Calculated properties

| Crystal | Case | Functional | Remark | Result |
|---|---|---|---|---|
| amorphous Al2O3 with 7.2 F atoms/nm² | C atom (bonded to 3 H and Al; one of 2 alike) of intact adsorbed AlMe2Cl, surface coverage 0.90 nm⁻² | r2SCAN ΔSCF on r2SCAN+rVV10 geometries | not checked against measurements; one small patch, and a learned potential made the glass; the surface is metastable, as it has a lower form; a bond of the surface opens | C 1s binding energy shift relative to C bonded to 3 H and Al in gas-phase AlMe2Cl -0.61 eV; initial-state part of the C 1s shift (relative to C bonded to 3 H and Al in gaseous AlMe2Cl) -0.03 eV; final-state (screening) part of the C 1s shift (relative to C bonded to 3 H and Al in gaseous AlMe2Cl) -0.58 eV |
| O at the Σ5 (001) twist grain boundary in fcc Ir | on the most open Ir site of the GB, 1 solute/0.74 nm² | r2SCAN meta-GGA | this method missed its lab check; the solute relaxes over 1 Å off that site | segregation energy relative to a substitutional site in bulk Ir (negative = favorable segregation) -0.63 eV |
| CH2CHCCH adsorbed on Al/Rh-terminated RhAl(110) | - | optB88-vdW//rev-vdW-DF2 | the same calculation in rev-vdW-DF2 missed its lab check on binding energies | G_ads (harmonic), 10 Pa, 200 °C -0.72 eV; G_ads (harmonic), 10 Pa, 300 °C -0.42 eV; G_ads (harmonic), 10 Pa, 400 °C -0.12 eV |
| H_i defect in amorphous In-Ga-Zn oxide, cation ratio In:Ga:Zn = 4:2:3 | sample #6 (168 atoms), Fermi level at the CBM, relative to ½H2 | DD-PBE0 | a learned potential made the glass; not checked against measurements | site-minimum formation energy, charge +1 -0.75 eV; most-stable-site formation energy (charge -1, only hydridic H counted at -1) 0.33 eV |
| amorphous indium gallium zinc oxide with an atomic ratio of In:Ga:Zn = 5:1:6 | In atom (bonded to 6 O; 3.80 Å from the defect) at an O vacancy holding one H (charge -1; as H on metal; the missing O was bonded to 1 In, 1 Ga and 1 Zn; nearest metals In at 1.7 Å, In at 2.0 Å, In at 2.3 Å, Zn at 2.3 Å and Zn at 3.7 Å) | r2SCAN meta-GGA | not checked against measurements; a learned potential made the glass; the structure isn't a minimum in HSE06; metals trap two of the electrons, and in HSE06 such forms are almost never as stable as charge +1; without the cell's charged background, about 0.2 eV higher per unit of positive charge; with the core hole its sign may differ | initial-state ΔBE(In 1s) vs. the In mean in the defect-free film -0.32 eV; In 1s BE shift (initial state only, same atom, defective minus pristine) 0.03 eV |
| OH-terminated amorphous SiO2 (4.1 OH nm⁻²) | C atom (in C7H11HfN; bonded to 3 H and N; one of 2 alike) of the adsorbed product of the step O-H* + O-Hf(C5H5)(NMe2)2* → (O)2Hf(C5H5)(NMe2)* + HNMe2 (earlier: HfCp(NMe2)3 binds at O-H and loses NMe2 as HNMe2), surface coverage 0.69 nm⁻² | r2SCAN+rVV10 | one small patch, and a learned potential made the glass; the surface is metastable, as it has a lower form; the product may have lower forms | distance from C to its nearest bonded H neighbour 1.09 Å; C-H bond length (max) 1.10 Å; d_C-N 1.46 Å; height relative to the topmost heavy atom of the surface before adsorption 2.2 Å |
| clean Si(100)-p(2×2) surface with asymmetric dimers | N atom (bonded to 2 C and Ti; one of 2 alike) of intact adsorbed Ti(NMe2)4, surface coverage 0.85 nm⁻² | r2SCAN on r2SCAN+rVV10 geometries | partly dissociated, with a bond stretched by over 18% | Bader atomic charge q(N) in the electronic ground state -1.18 e; Bader charge on core-ionised N, counting the hole's positive charge -1.17 e; adsorbate's uptake of Bader electrons in response to core ionisation (overstates the charge transfer) 0.42 |
| initially bare Cu(111), then modified (added H: 18.2 per nm²) | recoil ejection of H from the surface, kick along the outward normal to the H atom, which has 3 H-Cu bonds to the surface and is outermost, 0.66 nm² cell at 0 K | r2SCAN molecular dynamics | this method missed its lab check on differences between elements' cohesive energies; from the kinematics of one elastic head-on hit from behind, so not a sputtering threshold | minimum He ion energy needed to transfer the threshold recoil energy 3.77 eV; minimum Ne ion energy needed to transfer the threshold recoil energy 13.4 eV; minimum Ar ion energy needed to transfer the threshold recoil energy 25.2 eV; minimum Kr ion energy needed to transfer the threshold recoil energy 51.6 eV; minimum Xe ion energy needed to transfer the threshold recoil energy 80.1 eV; electron energy at which the maximum energy transfer T_max equals the threshold recoil energy 1.11 keV |
| Sc(C2H4)Br2 adsorbed on Al/Sc-terminated Al3Sc(111) | - | r2SCAN+rVV10//rev-vdW-DF2 | the same calculation in rev-vdW-DF2 missed its lab check | ΔE_form (ref. Sc(s), HBr(g), CH4(g), H2(g)) -3.89 eV |
| a-InGaZnO4 (low density, 5.53 g/cc) | O atom (bonded to 2 In and 1 Ga; 2.53 Å from the defect) at an O vacancy holding one H (charge -1; as H on metal; the missing O was bonded to 1 In and 2 Ga; nearest metals Ga at 1.6 Å, In at 2.1 Å, Ga at 2.5 Å, Zn at 3.4 Å and In at 3.5 Å) | HSE06 on r2SCAN geometries | such values missed their lab check; a learned potential made the glass; metals trap two of the electrons, and in HSE06 such forms are almost never as stable as charge +1; includes a lasting rearrangement of the glass | ¹⁷O C_Q 4.06 MHz |
| gas-phase reaction CrF4 → CrF3 + F | - | CCSD(T)//PBE0-D3(BJ) | - | BDE_298 358.8 kJ/mol |
| heavily Al-doped ZnO (P6₃mc) at a doping level of 8.8×10²⁰ cm⁻³ (2.08% of Zn replaced) | ordered doping, neutral 3m-symmetry centers, lattice parameters constrained to those of the undoped r2SCAN crystal | r2SCAN meta-GGA | not checked against measurements | mean radius R1 of the first coordination shell of Al 1.788 Å; smallest interatomic separation between Al and its nearest neighbors (NN) 1.788 Å; longest Al nearest-neighbor bond length 1.790 Å; Al off-centering distance 0.01 Å; mean nearest-neighbour distance at the substitution site in the pristine host 1.973 Å |
| pristine Mo(110) | C atom (bonded to H, O and C, and to 2 Mo of the surface) of intact adsorbed MeCHO, surface coverage 0.89 nm⁻² | PBEsol ΔSCF on r2SCAN+rVV10 geometries | not checked against measurements | core-level C 1s binding-energy shift (relative to C bonded to H, O and C in gaseous MeCHO, after adding the adsorbate-free surface's work function) -3.65 eV |
| AsH3 on clean monoclinic HfO2(-111) | associative (non-dissociative) adsorption at 0.76 nm⁻² | r2SCAN+rVV10 | not checked against measurements | adsorbate binding energy Eb (more negative = stronger binding) -0.64 eV |
| rutile TiO2 with 2 Al for Ti and 1 O vacancy in 16 formula units | lowest arrangement found, (001) film at -1% biaxial strain, space group Cm, the ideal rutile cell's axes a ≤ b, single domain at 0 K and fixed strain | DFT (PBEsol) | the same calculation in r2SCAN+rVV10 missed its lab check; the rutile cell can't hold a distortion that may lower it; functionals disagree on whether it's polar; seems to include a switch that may be irreversible; the cell is polar, so this may be a frozen ferroelectric's response; r2SCAN+rVV10 missed a lab check of how strain shifts anatase's soft mode; undoped rutile TiO2 comes out much too soft | induced out-of-plane polarisation at a field of 1 MV/cm, in the softer sense 29.98 μC/cm2; out-of-plane Wst at 1 MV/cm (softer field polarity) 5.75 J/cm³ |
| H_i defect in amorphous In-Ga-Zn oxide, cation ratio In:Ga:Zn = 1:3:2 | EF at the CBM, referenced to ½H2 | HISS | a learned potential made the glass; not checked against measurements; some of its traps are shallow in r2SCAN, and may ionise in a larger cell | site-to-site standard deviation of the formation energy in charge state -1 0.31 eV |